Calculated properties

Hf2ZrTiO8 (No. 1) was studied in DFT (r2SCAN) (remark: doubtful: it includes the strain energy of another functional's geometry), where its mixing energy relative to HfZrO4 and HfTiO4 in the Pc structure equals 12.35 meV atom⁻¹.